Computed values

We ran ωB97M-V/SMD//B3LYP-D4 with no outer waters and a literature proton hydration energy on the aqueous equilibrium [Ge(C3H2O4)(OH)3(H2O)]⁻ ⇌ [Ge(C3H2O4)(OH)4]²⁻ + H⁺ (ligand, in any protonation state: malonate) (remark: this method missed its lab check; the method's mean absolute error on like measurements is 4.1 log units) and found that its −log Ka at 25 °C is 4.6 and its standard-state reaction Gibbs free energy (25 °C) is 26.4 kJ/mol.
When CH3N(C)CH2CNCH adsorbed on Ni(111) is calculated with optB88-vdW//rev-vdW-DF2 (remark: the same calculation in rev-vdW-DF2 missed its lab check), the energy of formation from CH4(g), NH3(g) and H2(g) is 6.44 eV.
We ran PBE0-D3(BJ)/SMD//B3LYP-D4 with 12 explicit outer waters on the aqueous equilibrium [Ga(H2O)6]³⁺ + P2O7⁴⁻ ⇌ [Ga(HP2O7)(OH)(H2O)3]⁻ + 2 H2O (ligand, in any protonation state: pyrophosphate) (remark: the same calculation in ωB97M-V/SMD missed its lab check; the method's mean absolute error on like measurements is 2.2 log units) and found that its lg K for complex formation at 25 °C is 16.8.
We ran transition-state theory on HSE06-D3(BJ)//r2SCAN+rVV10 on the reaction O-H* + MoOCl4 → O-MoCl4(OH)* on amorphous Si2N2O surface terminated with 1.7 NH2, 3.4 OH and 3.4 NH groups per nm² (1.18 nm² cell, gas at 10 Pa) (remark: r2SCAN+rVV10 missed its lab check on sticking probabilities; a higher saddle may lie on the way; its edge-sharing tetrahedra may be unusually reactive; one patch of a glass that a learned potential made; the slab has a lower form; with estimated vibrations) and found that its log k (base 10, k in s⁻¹) for the surface reaction from the adsorbed state at 250 °C is 4.0.
We ran r2SCAN+rVV10 on layered hexagonal (held flat) Zn0.67Mg0.33O with Y on 8.33% of the cation sites and compensating vacancies on 4.17% of the cation sites (stress-free, one quasi-random Zn26Mg16Y4O48 cell) and found that its O effective coordination number is 4.5 and its mean O bond length is 2.047 Å.
We ran PBEsol (partly with r2SCAN force constants) + T-matrix and Boltzmann transport on a Pd-on-Si substitution (PdSi) in beta-silicon carbide (charge +2, no free-carrier scattering, 1e20 defects/cm³) (remark: the same calculation in r2SCAN missed its lab check on dopants that give free carriers; the defect's scattering is probably a little low; from a small supercell, whose images affect the defect strongly) and found that its average defect scattering rate of 2 THz phonons from the force-constant difference alone is 0.15 ns⁻¹, its average defect scattering rate of 3 THz phonons from the force-constant difference alone is 0.82 ns⁻¹, its average defect scattering rate of 4 THz phonons from the force-constant difference alone is 2.9 ns⁻¹, its average defect scattering rate of 6 THz phonons from the force-constant difference alone is 32 ns⁻¹, its average defect scattering rate of 8 THz phonons from the force-constant difference alone is 130 ns⁻¹ and its average defect scattering rate of 12 THz phonons from the force-constant difference alone is 70 ns⁻¹.
We ran optB88-vdW//rev-vdW-DF2 on NO on Si-terminated TaSi2(10-12) (remark: the same calculation in rev-vdW-DF2 missed its lab check; the surface itself rearranges) and found that its E_ads (negative if bound) is -3.00 eV and its energy of formation from NH3(g), H2O(g) and H2(g) is 1.10 eV.
When ZrCo6Ge6 (space group P6/mmm) (r2SCAN structure) is calculated with LAK, the product of bulk resistivity and electron mean free path for current along a, with constant mean free path is 30.0 ×10⁻¹⁶ Ω m², the ρ₀λ product along c (constant mean free path approximation) is 7.45 ×10⁻¹⁶ Ω m² and the ρλ (constant λ, from direction-averaged σ) is 14.9 ×10⁻¹⁶ Ω m².